{"formula": "P occupying a Si site at the coincidence-site-lattice Σ5 (310)[001] symmetric tilt boundary in fluorite NiSi2", "case": "one solute atom per 0.92 nm²", "xc": "r2SCAN", "remark": "not checked against measurements", "ΔE_seg for the lowest-energy segregation site, bulk NiSi2 substitutional reference (negative = attractive) [eV]": -0.88}